{"compound": "trigonal GeBiSb3Se7", "space_group": "No. 156", "system": "Ti at the Sb position (site 2 of 3), 1 in 12", "method": "MACE-MPA-0 (machine-learned potential)", "remark": "doubtful: it includes the strain energy of another functional's geometry", "energy of substitution [eV]": -1.88}
{"compound": "cubic BaSi2", "space_group": "P4132", "system": "Sb substituting for Si, 1 in 16", "method": "PBE", "energy of substitution [eV]": 0.03}
{"compound": "trigonal Mo2S2SeTe", "space_group": "No. 156", "system": "Al at the Mo position (site 4 of 4), 1 in 12", "method": "PET-OMat-S (machine-learned potential)", "remark": "doubtful: it includes the strain energy of another functional's geometry", "energy of substitution [eV]": 1.99}
{"compound": "β1-Cu3Al", "system": "Ni at the Cu position (next to 4 Al and 4 Cu), 1 in 24", "method": "SevenNet-l3i5 (machine-learned potential)", "energy of substitution [eV]": -0.41}
{"compound": "tetragonal YInGa2N4", "space_group": "No. 82", "system": "Ca at the Y position, 1 in 4", "method": "r2SCAN", "energy of substitution [eV]": 2.93}
{"compound": "trigonal GaAl3N4", "space_group": "No. 156", "system": "Zn at the Ga position, 1 in 4", "method": "PET-OMat-S (machine-learned potential)", "energy of substitution [eV]": 2.07}
{"compound": "trigonal W2SSe3", "space_group": "No. 156", "system": "Sb at the Se position (site 2 of 3), 1 in 12", "method": "LDA", "energy of substitution [eV]": 2.12}
{"compound": "rhombohedral TiCrC2", "space_group": "No. 166", "system": "N at the C position, 1 in 14", "method": "PBE", "remark": "doubtful", "energy of substitution [eV]": -1.54}
{"compound": "trigonal VMo3N4", "space_group": "No. 164", "system": "Mn at the vanadium position, 1 in 4", "method": "r2SCAN+rVV10", "remark": "doubtful: it includes the strain energy of another functional's geometry", "energy of substitution [eV]": 2.07}
{"compound": "triclinic InSb3Se2Te4", "space_group": "No. 1", "system": "S at the Se position (next to 1 In and 2 Sb), 1 in 6", "method": "PET-OMat-S+D3(BJ) (machine-learned potential)", "energy of substitution [eV]": -0.05}
{"compound": "tetragonal Cu2InGaSe4", "space_group": "No. 82", "system": "Ge at the Ga position, 1 in 4", "method": "PET-MAD-S 1.6+D3(BJ) (machine-learned potential)", "energy of substitution [eV]": 1.65}
{"compound": "Li2Si", "space_group": "R-3m", "system": "As substituting for Si, 1 in 8", "method": "r2SCAN", "energy of substitution [eV]": -1.24}